According to r2SCAN ΔSCF on r2SCAN+rVV10 geometries, a surface Ge atom (bonded to Si and 3 Ge, and to W of the adsorbate; 1.7 Å below the adsorbate-free surface's top heavy atom) beside reacted WF6 (split into F5W (on Ge and Si) and F (on Si)) on bare Si0.5Ge0.5(100), with buckled dimers (p(2×2)) (coverage 0.82 per nm²) (remark: its lab check passed, but had no case like this; one random arrangement of the alloy; a 3p hole stands in for the 3d one; other products may be lower) has an initial-state contribution to the Ge 3d5/2 core-level shift relative to the substrate peak of 0.17 eV. At the RPBE//rev-vdW-DF2 level, atomic H coadsorbed with Cp on Ir(211) (Cp preadsorbed at 1.6 per nm²) (A = 1.82 nm²) (remark: the same calculation in rev-vdW-DF2 missed its lab check on clean surfaces) shows a ΔE$_f$ (vs. H$_2$(g)) of -0.63 eV. According to rev-vdW-DF2, the elementary step CH$_2$* → CH* + H* at the Co/Si-terminated (110) surface of CoSi$_2$ (remark: this method missed its lab check; a much lower path may exist) has a forward barrier E$_a$,fwd, referenced to the adsorbed reactant of 1.30 eV. According to HSE06 on r2SCAN geometries, an O atom (bonded to 3 In and 1 Zn; 3.17 Å from the defect) at an O vacancy (charge 0; the missing O was bonded to 2 In, 1 Ga and 1 Zn; nearest metals Ga at 1.6 Å, In at 1.9 Å, Zn at 2.3 Å, In at 2.7 Å and Ga at 3.0 Å) in In-Ga-Zn oxide (amorphous, 1:1:2 metal atomic ratio) (remark: such values missed their lab check; a learned potential made the glass; includes a lasting rearrangement of the glass) has a ¹⁷O quadrupolar coupling constant C_Q of 3.34 MHz. At the r²SCAN level, Mo at the coincidence interface of Cu(111) with bcc Ta(110) (one solute atom per 0.78 nm², matched at 14:10 surface cells, rotated by 10.2°, Ta strained by 3.1% and -2.7%) (remark: not checked against measurements; an idealized interface, with no sites tried inside the Ta) shows a ΔE$_{seg}$ for the most stable segregation site, bulk Cu substitutional reference (negative = attractive) of -1.19 eV. At the harmonic transition-state theory on r2SCAN+rVV10//rev-vdW-DF2 level, the reaction chd* → cyclo[CH2CHCHCHCHCH]* + H* on Rh(111) precovered with 2.5 Me-amd per nm² (1.57 nm² cell, Me-amd: N,N'-dimethylacetamidinate, chd: 1,3-cyclohexadiene) (remark: the same calculation in rev-vdW-DF2 missed its lab check on clean surfaces' barriers; the slab's lower magnetic state isn't used; may be too fast, as any rise to the separated fragments isn't counted) shows a lg(k$_{fwd}$/s⁻¹) at 200 °C of 11.0, a lg(k$_{fwd}$/s⁻¹) at 300 °C of 11.4 and a lg(k$_{fwd}$/s⁻¹) at 400 °C of 11.6. According to HSE06, V_O + S near the interface of a-Al$_2$O$_3$ on a-In$_3$GaZn$_2$O$_8$ (at a depth of 0.4 Å in amorphous In$_3$GaZn$_2$O$_8$ from interface 1) (remark: one site in one model; the passivant doesn't stay bonded at the defect; its depth differs with its charge) has a net spin magnetic moment in charge state +5 of 1 μ_B, a distance from the S atom to its nearest bonded neighbor, O, in the +5 charge state of 1.504 Å, an intrinsic atomic orbital charge, S atom, q = +5 of 1.24 e and a largest atomic Hirshfeld spin population, on S, charge state +5 of 0.53 μ_B. At the ωB97M-V//r2SCAN+rVV10 level, the reaction Zr(HCOO)* + F* + HCOOH(g) → Zr(HCOO)2* + HF(g) at a top Zr atom (originally bonded to 6 F; already out on the surface, 6.4 Å from its lattice site) on fluorinated m-ZrO$_2$($\bar{1}$11), F areal density 18.0 × 10¹⁴ cm⁻² (1.33 nm² cell of a rebuilt version of the surface) (remark: not checked against measurements; includes a rearrangement of the surface; the surface has many rebuilt forms, and lower ones may exist; the surface is metastable, as it has a lower form) shows a reaction energy ΔE for taking up the ligand of -0.44 eV. According to ωB97X-D3(BJ), the pre-reactive complex in the gas-phase insertion reaction of MoCl$_4$ with SiHCl to give Mo(SiHCl$_2$)Cl$_3$ (S = 1) has a r_Mo–Cl (bond cleaved in the reaction) of 2.33 Å, a molybdenum-chlorine bond order from Mayer analysis for the bond that the reaction breaks of 0.75, a Mo-Si bond distance (bond that forms during the reaction) of 3.06 Å, a Mayer bond index of the Mo-Si bond that the reaction creates of 0.25, a Si-Cl bond distance (bond that forms during the reaction) of 2.38 Å and a Mayer bond index of the Si-Cl bond that the reaction creates of 0.57. According to DD-PBE0 on HSE06 geometries, a carbon–beryllium defect pair (C$_{\mathrm{N}}$–Be$_{\mathrm{B}}$) in hexagonal boron nitride (at the measured lattice, charge 0, spin 1, about C2v symmetry, nucleus: N with 3 B at 1.44 to 1.46 Å, 2.4 Å from the atom with the most spin, mean of 2 alike) (remark: the ground state is unsure) has an isotropic ¹⁴N hfcc of 7.07 MHz, a ¹⁴N dipolar HFCC A$_{dip}$ (A∥ = A$_{iso}$ + 2A_dip) of -1.18 MHz, a ¹⁴N nuclear quadrupole coupling constant of 0.22 MHz and a net unpaired spin inside the atomic Voronoi polyhedron of 0.074 electrons. At the PBE0-D3(BJ)//ωB97X-D3(BJ) level, the gas-phase dissociative electron attachment e⁻ + Co(C2Me2)(CO)2(NO) → Co(CO)2(NO)⁻ + MeC≡CMe (C2Me2: 2-butyne) (remark: not checked against measurements) shows a thermodynamic threshold energy at 0 K of -0.83 eV. At the r²SCAN level, a Zn atom (bonded to 5 O; 3.33 Å from the defect) at two interstitial H from a split H2 (charge 0; as one H on metal and a hydroxyl; the metals nearest to either H are Zn at 1.7 Å, Zn at 1.7 Å, Zn at 2.3 Å, Zn at 2.4 Å and Zn at 2.6 Å) in amorphous In-Zn-O with In:Zn = 1:5 (remark: such values missed their lab check; a learned potential made the glass) shows a C_Q(⁶⁷Zn) of 25.8 MHz and an EFG asymmetry parameter η of 0.41.